r2SCAN predicts that AlSbO4 (I41md) has a net magnetization of 0.00 Bohr magnetons per atom. r2SCAN predicts that ZrRh (Pnma) has a compression modulus of 167 GPa.